DFT results

[r2SCAN+D4] Mg2Tl (space group P-62m), (10-10) surface, 21.1 Å thin film: work function = 3.86 eV
[AM05] Sc3VO6 (space group R-3), Zr substituting for Sc, 16.7% Zr: net spin moment of the cell = 5 μB, largest spin moment on one atom = 2.267 μB
[HSE06] ordered Ta1.5Nb2.5N3 (space group Amm2): formation energy = -1.08 eV/atom
[HSE06] AgC2O2 (space group P2_1/c): calculated widest gap near the Fermi level = 3.101 eV, calculated gap between filled and empty levels = 3.101 eV
[optPBE-vdW] Y6Al2C, (111) film, about 11 Å thick (on the ordered crystal's own axes): work function = 3.72 eV
[r²SCAN] Hf3Ti2S4Se6 (space group Cm), atomically thin sheet, 1-layer-thick film: calculated smallest direct gap = 0.401 eV
[r2SCAN+SOC] 1T-hafnium ditelluride (space group P-3m1): density of states within about 0.4 eV of the Fermi level = 0.225 states/eV per atom
[rVV10] Ta2W3S5Se5 (space group Cm), Te_Se center (site 1 of 5), site fraction 1/15: substitution energy = 0.83 eV
[PET-OMat-S (machine-learned potential)] V2CoNiSi2 (space group R-3m) (remark: doubtful: it relaxed to a cell whose proportions differ from the given one's by over 8%): bulk modulus = 163 GPa
[HSE12s] Ru2RhAl3 (space group P-3m1), (10-10) surface, 7.3 Å film: density of states within about 0.2 eV of the Fermi level = 0.325 states/eV per atom
[r²SCAN] Sc6MnAs2, (10-10) film, about 12 Å thick (on the ordered crystal's own axes), with Hf for the outermost Sc: magnetic moment = 0.04 μB/atom
[r2SCAN+rVV10] LiLa2FeO6 (space group R-3), Br substituting for Li, 1 in 4 (remark: not the ground state): net spin moment of the cell = 14 μB, largest spin moment on one atom = 3.143 μB
[HISS] KBiTe2 (space group R-3m), (10-10) surface, 3.9 Å thin film (remark: doubtful: it includes the strain energy of another functional's geometry): surface energy = 0.35 J/m2
[r2SCAN+rVV10] HfMn6Ge6 (space group P6/mmm), V_Ge^× center (site 3 of 3), 39-atom cell, μ_i = μ_i(pure element) (remark: doubtful: it includes the strain energy of another functional's geometry): formation energy = 2.41 eV
[PBEsol] MnZn12 (space group Im-3): magnetic moment = 0.17 μB/atom
[r²SCAN] KPrTe2 (space group R-3m): density of states within about 0.2 eV of the Fermi level = 1.038 states/eV per atom, mean Fermi velocity = 0.802 10⁵ m/s, spin polarisation near the Fermi level = 99.98 %, largest spin moment on one atom = 2.168 μB